At the ωB97M-V//ωB97X-D3(BJ) level, the gas-phase ion-pair formation e⁻ + Co(CO)2(NO)(N2) → Co(CO)2(N2)⁺ + NO⁻ + e⁻ (remark: not checked against measurements; far from the other functionals; spin-contaminated) shows a 0 K thermochemical threshold energy of 8.03 eV.
According to CCSD(T)//ωB97X-D3(BJ), dissociative electron capture by GaH yielding Ga⁻ + H in the gas phase (remark: not checked against measurements; an atom's spin-orbit lowering may be too small) has a 0 K thermochemical threshold energy of 2.55 eV.
According to r2SCAN-D4//ωB97X-D3(BJ), the gas-phase dissociative ionization e⁻ + PMe → P⁺ + CH3 + 2 e⁻ (remark: not checked against measurements) has a 0 K thermochemical threshold energy of 13.29 eV.
According to B2GP-PLYP-D3(BJ)//ωB97X-D3(BJ), the dissociative attachment process e + C2F5I → F⁻ + CF3CFI in the gas phase (parent molecule: pentafluoroiodoethane) (remark: not checked against measurements) has a 0 K thermochemical threshold energy of 1.40 eV.
At the CCSD(T)//ωB97X-D3(BJ) level, the gas-phase dissociative electron attachment e⁻ + IrCl(PF3) → Ir(PF3) + Cl⁻ (remark: not checked against measurements) shows a 0 K thermochemical threshold energy of -0.30 eV.
At the B2GP-PLYP-D3(BJ)//ωB97X-D3(BJ) level, the gas-phase ion-pair formation e⁻ + AlHPh → AlH⁺ + Ph⁻ + e⁻ (remark: not checked against measurements) shows a 0 K thermochemical threshold energy of 9.55 eV.
At the r2SCAN-D4//ωB97X-D3(BJ) level, the gas-phase dissociative electron attachment e⁻ + GeH2(vinyl) → GeH(vinyl)⁻ + H (remark: not checked against measurements) shows a 0 K thermochemical threshold energy of 1.27 eV.
At the ωB97M-V//ωB97X-D3(BJ) level, the gas-phase EI fragmentation GaClI + e⁻ → [GaCl]⁺ + I + 2e⁻ (remark: not checked against measurements) shows a 0 K thermochemical threshold energy of 10.68 eV.
According to B2GP-PLYP-D3(BJ)//ωB97X-D3(BJ), the gas-phase dissociative ionization e⁻ + TiOCl2 → TiOCl + Cl⁺ + 2 e⁻ (remark: not checked against measurements) has a 0 K thermochemical threshold energy of 17.62 eV.
At the B2GP-PLYP-D3(BJ)//ωB97X-D3(BJ) level, the gas-phase dissociative electron attachment e⁻ + RuCpCl → RuCl + Cp⁻ (remark: not checked against measurements) shows a 0 K thermochemical threshold energy of 2.93 eV.
At the ωB97M-V//ωB97X-D3(BJ) level, the gas-phase dissociative electron attachment e⁻ + GaHMe2 → GaHMe + CH3⁻ (remark: not checked against measurements) shows a 0 K thermochemical threshold energy of 3.18 eV.
According to r2SCAN-D4//ωB97X-D3(BJ), the gas-phase dissociative electron attachment e⁻ + BH2Me → BHMe⁻ + H (remark: not checked against measurements) has a 0 K thermochemical threshold energy of 4.40 eV.
According to B2GP-PLYP-D3(BJ)//ωB97X-D3(BJ), the electron-induced loss of a singly charged oxygen cation from gas-phase VOBr3 leaving neutral VBr3 and 2 free electrons (remark: not checked against measurements; the double hybrid and the other functionals disagree; an electronic state is unsure) has a 0 K thermochemical threshold energy of 20.46 eV.
At the PBE0-D3(BJ)//ωB97X-D3(BJ) level, the electron-induced loss of a singly charged chlorine cation from gas-phase CClBr leaving neutral CBr and 2 free electrons shows a 0 K thermochemical threshold energy of 16.40 eV.
According to B2GP-PLYP-D3(BJ)//ωB97X-D3(BJ), the gas-phase dissociative ionization e⁻ + IrCl(CO)3 → IrCl(CO)2 + CO⁺ + 2 e⁻ (remark: not checked against measurements) has a 0 K thermochemical threshold energy of 15.54 eV.
At the PBE0-D3(BJ)//ωB97X-D3(BJ) level, the gas-phase EI fragmentation WBr2 + e⁻ → [WBr]⁺ + Br + 2e⁻ (remark: not checked against measurements) shows a 0 K thermochemical threshold energy of 11.73 eV.